Calculated properties

harmonic transition-state theory on optB88-vdW//rev-vdW-DF2 gives the reaction of adsorbed Zn(C$_{2}$H$_{5}$) with adsorbed H to form adsorbed Zn and adsorbed C$_{2}$H$_{6}$ on Ru(0001) (remark: the same calculation in rev-vdW-DF2 missed its lab check on barriers) a log10 of the site-normalized forward rate constant in s⁻¹ at unit coverages, 200 °C of -1.1, a log10 of the site-normalized forward rate constant in s⁻¹ at unit coverages, 300 °C of 1.3, a log10 of the site-normalized forward rate constant in s⁻¹ at unit coverages, 400 °C of 3.0 and a log10 of the reverse rate constant in s⁻¹ at 300 °C, per site at unit coverages of 0.2.

harmonic transition-state theory on r²SCAN+rVV10//rev-vdW-DF2 predicts that the reaction MoCpN(CO)2* → MoN(CO)2* + (Cp)* on Mo(110) (remark: the same calculation in rev-vdW-DF2 missed its lab check on barriers; only an estimate, as no saddle converged) has a 200 °C forward rate constant, log10(k/s⁻¹) of -10.8, a 300 °C forward rate constant, log10(k/s⁻¹) of -6.6, a 400 °C forward rate constant, log10(k/s⁻¹) of -3.6 and a log10 of the reverse rate constant in s⁻¹ at 300 °C, per site at unit coverages of -2.2.